Calculated properties

r2SCAN+rVV10 run on RbLiZrSe3 (P21/m) finished: formation energy relative to the convex hull = 0.0 meV per atom, cohesive energy = 4.33 eV/atom, mass density = 4.33 g cm⁻³
r²SCAN run on rhombohedral Na3Ca3OsO8 (R-3m) finished: formation energy relative to the convex hull = 49 meV per atom, cohesive energy = 4.87 eV/atom, mass density = 4.01 g cm⁻³, heat of formation with spin-orbit effects included = -2.185 eV/atom